Calculated properties

We ran DFT (r2SCAN) on the Ca_Hf-C_O associate in monoclinic hafnium(IV) oxide in P2_1/c and found that its metastable (3+/2+) CTL above the VBM is 0.98 eV, its metastable (1-/2-) CTL above the VBM is 3.01 eV and its metastable (2-/3-) CTL above the VBM is 2.80 eV.